Computed values

We ran r²SCAN on an O atom (bonded to 2 Ga and 1 Zn; 3.07 Å from the defect) at interstitial H (charge -1; as a hydroxyl; nearest metals Ga at 2.3 Å, Zn at 2.4 Å, Ga at 2.5 Å, Ga at 2.5 Å and Zn at 2.7 Å) in amorphous Ga-Zn oxide (Ga:Zn = 2:1) (remark: such values missed their lab check; a learned potential made the glass; metals trap two of the electrons; includes a lasting rearrangement of the glass) and found that its C_Q(¹⁷O) is 5.55 MHz and its quadrupolar asymmetry is 0.20.